[r²SCAN] TiNbS6 (No. 6): theoretical density = 3.54 g/cm^3, energy relative to competing phases = 14 meV/atom, cohesive energy (E_coh) = 4.63 eV atom⁻¹, DOS at the Fermi level = 0.16 per eV per atom